Compound  Symmetry  Case  Method  Remark  Result
Ga3AlSbAs3  Pm  -  GFN1-xTB (tight binding)  -  cell volume per atom 24.5 A^3/atom
LaMnCo  Imma  -  PBE  -  cell volume per atom 17.4 A^3/atom
Cd4HgSe5  R3m  -  PBEsol  -  E_f -0.49 eV atom⁻¹
CsCl-type CsH  Pm-3m  +1.5% shear strain between [110] and [001]  revPBE  -  directionally averaged hole effective mass (harmonic mean) 0.538 m_e
Ba3Ti2SnO9  P4/mmm  at 8 gigapascals  PBE  -  computed Eg^dir 2.049 eV
Hf3Zr5N8  P3m1  -  MACE-MPA-0 (machine-learned potential)  -  incompressibility 245 GPa
CuAlBr4 (copper(I) tetrabromoaluminate)  Cmmm  -  PBE+D3(BJ)  doubtful  directionally averaged hole effective mass (harmonic mean) 1.361 m_e
Ga7AlP3As5  Cm  ε_[001] = +1.5%, uniaxial  PBE  -  cell volume per atom 22.8 A^3/atom